At the DD-PBE0 on HSE06 geometries level, Ca on Al's site next to Zn on Al's site in wurtzite AlN (space group P63mc) (charge +1, spin 3/2, about Cs symmetry, nucleus: Al with 4 N at 1.86 to 1.89 Å, 3.97 Å from the atom with the most spin, mean of 2 alike) (remark: a state with opposed spins is lower; the ground state is unsure) shows a quadrupole coupling eQVzz/h of ²⁷Al of -3.30 MHz and a net spin on the atom (in its Voronoi cell) of -0.002 electrons.

According to DFT-HSE06, substitutional Zn on the Al site complexed with substitutional N on the O site in corundum (aluminum(III) oxide) (charge -1, spin 1/2, about C1 symmetry, nucleus: Al with 5 O at 1.89 to 1.95 Å and 1 N at 1.94 Å, 1.94 Å from the atom with the most spin) has a quadrupole coupling eQVzz/h of ²⁷Al of -5.44 MHz, a field-gradient asymmetry η of 0.37, a net spin on the atom (in its Voronoi cell) of -0.001 electrons, a net s spin on the atom (in its PAW sphere) of -0.002 electrons and a net p spin on the atom (in its PAW sphere) of -0.003 electrons.